Q: What does r²SCAN give for a neutral N vacancy in willemite-II Si3N4 in I-43d (28-atom cell)?
A: The mean outward shift of the defect site's first shell of neighbours is -0.049 Å and the largest shift of a host atom is 0.071 Å.

Task: estimate the r2SCAN+D3(BJ) result for Tl$_{3}$Ga$_{3}$Se$_{4}$Te$_{2}$ in Cm.
Answer: mean distance from Ga to its 4 nearest neighbours 2.541 Å

Task: estimate the r²SCAN result for Sc-site Ta (Ta$_\text{Sc}$) (site 1 of 2) in Sc$_{4}$InSnC$_{2}$ in P$\bar{6}$m2 (1/16 substitution).
Answer: lattice constant a 3.355 Å, lattice constant c 14.88 Å, mean distance from the doped site to its 3 nearest neighbours 2.107 Å and change in volume per atom -1.347 %

Task: estimate the mBEEF result for Ge-site Cd (Cd$_\text{Ge}$) (next to 6 Pd and 3 Ti) in TiPdGe in P$\bar{6}$2m (1/9 substitution) (remark: doubtful: it includes the strain energy of another functional's geometry).
Answer: substitution energy 2.1 eV

Q: What does HSE06 give for ordered AgInSe$_{1.25}$S$_{0.75}$ in P1?
A: The mean distance from Se to its 4 nearest neighbours is 2.640 Å.

Task: estimate the PBEsol result for Co$_{2}$CuAl$_{2}$ in I4/mmm.
Answer: lattice constant a 2.822 Å, lattice constant c 14.88 Å, density 6.598 g/cm³, mean distance to the nearest neighbour 2.463 Å and shortest distance between two atoms 2.430 Å

Task: estimate the HSE06 result for the (001) face of BaZnCl$_{4}$ in Pbcn (10.2 Å thick film).
Answer: surface energy 0.2 J/m²

Q: What does SevenNet-0 (machine-learned potential) give for Pd-site Co (Co$_\text{Pd}$) in MnP-type PdSi in Pnma (1/16 substitution) (remark: doubtful: it relaxed to a cell whose proportions differ from the given one's by over 8%)?
A: The substitution energy is 0.1 eV.

Q: What does r²SCAN give for As substituting for Ge in CaYPd5Ge2 in P4/mmm (1 in 8)?
A: The substitution energy is -0.3 eV.

Task: estimate the LDA result for Ni-site Ag (Ag$_\text{Ni}$) in IrCoNiAl$_{3}$ in P3m1 (1/6 substitution).
Answer: density of states within about 0.4 eV of the Fermi level 0.577 states/eV per atom, net spin moment of the cell 0.005 μB and largest spin moment on one atom 0.001 μB

Q: What does LDA+U give for the (11-20) surface of RbAmO2F2 in R-3m (8.5 Å film)?
A: The ionization potential is 5.4 eV.

Q: What does HISS give for the (11$\bar{2}$0) face of Mg$_{6}$Pd$_{2}$Zn in P$\bar{3}$m1 (9.2 Å thick film) (remark: doubtful)?
A: The density of states within about 0.2 eV of the Fermi level is 0.313 states/eV per atom.

Q: What does rMS-RPBEl give for Ag-site Mn (Mn$_\text{Ag}$) in AgInSe$_{2}$ in R$\bar{3}$m (1/7 substitution) (remark: doubtful: it includes the strain energy of another functional's geometry)?
A: The substitution energy is -1.2 eV.

Q: What does r2SCAN-L give for ordered BaMo$_{0.5}$W$_{0.5}$O$_{3}$ in Fm$\bar{3}$m?
A: The net magnetic moment is 0.2 μB per atom.

Q: What does r²SCAN give for the (010) face of Zr$_{2}$NiSi$_{2}$ in C2/m (7.7 Å thick film)?
A: The density of states within about 0.2 eV of the Fermi level is 0.672 states/eV per atom.

Q: What does HISS give for the (001) surface of YIr4Ge6 in I-42m (8.9 Å film)?
A: The density of states within about 0.2 eV of the Fermi level is 0.223 states/eV per atom.

Q: What does HSE03 give for a (100)-oriented film of Nb$_{4}$SiBi$_{2}$ (roughly 10 angstroms thick, using the ordered phase's crystallographic axes, outermost niobium atoms replaced by tantalum)?
A: The calculated band gap is 0.0 eV.

Task: estimate the r2SCAN+rVV10 result for Ag-site Zn (Zn$_\text{Ag}$) in AgBC$_{4}$N$_{4}$ in P$\bar{4}$3m (25% Zn doping).
Answer: net spin moment of the cell 1 μB and largest spin moment on one atom 0.032 μB

Task: estimate the PBEsol+DMFT result for TiMnPd6Zn8 in I4/mmm.
Answer: largest lasting moment of a d shell in the paramagnet 3.282 μB and largest instantaneous moment of a d shell 3.457 μB

Task: estimate the PBEsol result for the (101) face of Sr$_{4}$Zn in I4/m (14.9 Å thick film).
Answer: surface energy 0.6 J/m²

Q: What does TASK give for a sheet of SnAt2 in P63mc (2 layers)?
A: The mean electron effective mass is 0.23 electron masses.

Task: estimate the vdW-DF-cx result for Ba$_{3}$AlO$_{5}$ in I4/mcm.
Answer: density of states within about 0.4 eV of the Fermi level 0.837 states/eV per atom

Q: What does PBEsol give for the (311) surface of MoO2 in Fm-3m (8.9 Å film)?
A: The surface energy is 2.0 J/m².

Q: What does r2SCAN+SOC give for Ca$_{5}$Y$_{3}$S$_{8}$ in R$\bar{3}$m?
A: The density of states within about 0.4 eV of the Fermi level is 0.265 states/eV per atom.

Task: estimate the HSEsol result for the (010) face of BaCuBiSe$_{3}$ in P2$_{1}$/m (4.2 Å thick film).
Answer: electron affinity 2.8 eV

Task: estimate the BEEF-vdW result for the (110) face of Ni$_{3}$Fe in P4/mmm (5.2 Å thick film) (remark: doubtful: it includes the strain energy of another functional's geometry).
Answer: surface energy 2.2 J/m²

Task: estimate the r²SCAN result for Ti3Co3Pt2Al2 in C2/m.
Answer: density of states within about 0.4 eV of the Fermi level 0.583 states/eV per atom, spin polarisation near the Fermi level 29.68 % and largest spin moment on one atom 1.600 μB

Q: What does LDA give for the (100) face of ZrCo$_{2}$P$_{2}$ in I4/mmm (5.5 Å thick film)?
A: The density of states within about 0.2 eV of the Fermi level is 0.775 states/eV per atom and the largest spin moment on one atom is 0.001 μB.

Task: estimate the SevenNet-l3i5 (machine-learned potential) result for NbMoSe$_{2}$Te$_{2}$ in Cm (remark: doubtful: it includes the strain energy of another functional's geometry).
Answer: formation energy -0.5 eV per atom

Q: What does LDA give for brookite TiO2 in Pbca?
A: The calculated smallest direct gap is 2.216 eV.
Experiment gives it a band gap of 3.2 eV (brookite).

Q: What does MACE-MPA-0 (machine-learned potential) give for ordered Mg$_{0.5}$Cd$_{0.5}$S$_{0.75}$Se$_{0.25}$ in Amm2?
A: The formation energy is -1.0 eV per atom.

Q: What does HSE06 give for As substituting for Se in BiSeO in I4/mmm (1 in 10)?
A: The calculated widest gap near the Fermi level is 0.484 eV, the calculated gap between filled and empty levels is 0.000 eV, the net spin moment of the cell is 1 μB and the largest spin moment on one atom is 0.207 μB.